First-principles data

monoclinic Sc5S2(001) surface (C2/c, #15), 6.2 Å film
functional: r²SCAN
density of states within about 0.2 eV of the Fermi energy: 1.235 states/eV per atom

Mo2RuCu (P4mm), (110) surface, 4.5 Å film
functional: SOGGA
remark: doubtful: it includes the strain energy of another functional's geometry
surface energy per unit area: 2.3 J m⁻²

trigonal GaRu3Ti2 (P-3m1, #164), neutral antisite Ti on the Ga sublattice (TiGa), 36-atom cell, from the pure elements
functional: PBEsol
E_f: -0.6 eV

monoclinic Sc5GeSe2S3 (C2/m, #12)
functional: HSE12s
volume per atom: 21 Å3/atom

cubic Zn2Ni6C(111) surface (Fm-3m, #225), 16.6 Å film
functional: PBEsol
density of states within about 0.2 eV of the Fermi energy: 0.459 states/eV per atom

monoclinic ScSr2SbO6 (C2/m, #12), neutral Li at an interstitial site (Li(i)), 30-atom cell, from the pure elements
functional: LDA
remark: doubtful: it includes the strain energy of another functional's geometry
E_f: 1.5 eV

tetragonal CoTiSi (P4/nmm, #129), neutral antisite Si on the Co sublattice (SiCo), 24-atom cell
functional: HSE06
density of states within about 0.4 eV of the Fermi energy: 0.391 states/eV per atom

trigonal Zn2BeSe2Te(11-20) surface (P3m1, #156), 6.0 Å film
functional: HSE06
theoretical Eg (direct): 2.921 eV

tetragonal Pt4RhPdTa6 (I4/mmm, #139)
functional: LDA (VWN)
remark: doubtful: it includes the strain energy of another functional's geometry
ΔE_mix vs. P4/mmm Ta3RhPt2 and P4/mmm Ta3PdPt2: -0.963 meV per atom

monoclinic Sc6Sb2As3Te (C2/m, #12), neutral antisite Te on the As sublattice (TeAs) (site 1 of 2), 36-atom cell
functional: HSE12s
density of states within about 0.4 eV of the Fermi energy: 0.247 states/eV per atom

monoclinic Au4Cu5Ti (C2/m, #12)
functional: PBEsol
density of states within about 0.4 eV of the Fermi energy: 0.393 states/eV per atom
ΔE_mix vs. C2/m TiAu9 and C2/m TiCu9: -54.98 meV per atom

triclinic Cr3HfC2N2 (P-1, #2)
functional: PBEsol
remark: doubtful: it relaxed to a cell whose proportions differ from the given one's by over 8%
density of states within about 0.4 eV of the Fermi energy: 0.500 states/eV per atom

tetragonal MgFr2F4(100) surface (I4/mmm, #139), 10.5 Å film
functional: r²SCAN+SOC
remark: doubtful: it includes the strain energy of another functional's geometry
surface energy per unit area: 0.4 J m⁻²

tetragonal SiSn (P4_322, #95)
functional: r²SCAN
theoretical Eg (direct): 0.210 eV

tetragonal Ti3CrC2N2 (P4mm, #99), neutral Cr monovacancy (VCr), 32-atom cell
functional: PBEsol+DMFT
largest long-lived d-shell local moment in the paramagnetic state: 2.360 μ_B
maximum equal-time d-shell moment: 2.749 μ_B

TiMn2Ga5 (I4/mmm), (100) surface, 7.6 Å film
functional: vdW-DF-C09
workfunction: 4.4 eV

monoclinic NaH4AsO5 (P2_1/m, #11)
functional: HSE06
theoretical maximum gap around the Fermi energy: 6.054 eV
theoretical highest occupied to lowest unoccupied eigenvalue gap: 6.054 eV

hexagonal ZrHfN2 (P-6m2, #187)
functional: HISS
elastic tensor component C33: 627.8 GPa
elastic tensor component C44: 135.7 GPa
νH: 0.237

triclinic BSeS (P-1, #2)
functional: PBEsol+D3(BJ)
theoretical maximum gap around the Fermi energy: 1.599 eV
theoretical highest occupied to lowest unoccupied eigenvalue gap: 1.599 eV

Sc2InS4 (I41/amd)
functional: r²SCAN
density of states within about 0.4 eV of the Fermi energy: 0.397 states/eV per atom

trigonal Cd5MgSTe5 (P3m1, #156), substitutional Bi impurity at the S site (BiS), 1 in 4
functional: DD-RSH-CAM
cell spin magnetic moment: 1 μ_B
maximum local spin moment: 0.311 μ_B

tetragonal SnCuCa(100) surface (P4/nmm, #129), 8.9 Å film
functional: r²SCAN+D3(BJ)-ATM
surface energy per unit area: 1.0 J m⁻²

WTlOBr4 (C2/m)
functional: r²SCAN+rVV10
cell length a: 12.98 angstrom
lattice parameter b: 3.782 angstrom
c lattice constant: 7.775 angstrom

cubic InLa7 (Fm-3m, #225), substitutional Ga impurity at the In site (GaIn), 1 in 4
functional: PBEsol
density of states within about 0.4 eV of the Fermi energy: 1.354 states/eV per atom